hexagonal Na3SmMn3O3(AsO4)3 in P6_3/m, hexagonal by r2SCAN+U → ΔH_f -2.11 eV atom⁻¹
tetragonal La2RuRhP2O2 in P-4m2, tetragonal by r2SCAN → bandwidth of hyperbolic dispersion 0.42 eV, mean ε2 over 800–2500 nm (interband only, no Drude term) 3.7
trigonal HfTiAsP in P-3m1, trigonal by r2SCAN → imaginary dielectric function ε_2 (interband only) at 3 eV 13, imaginary dielectric function ε_2 (interband only) at 5 eV 9.0
tetragonal PrCo2B2C in I4/mmm, tetragonal by r2SCAN → cell volume per atom 11.5 Å^3/atom